Computed values

Ge4S7O (Cm) | BEEF-vdW (remark: doubtful: the cell and its end members may not have kept one structure) | energy of mixing from GeS2 and GeO2 in the P63mc structure: 62.27 meV/atom